{"compound": "tetragonal Na2YAcF8", "space_group": "No. 119", "method": "r2SCAN", "ΔE(VB1–VB2) [eV]": 0.02}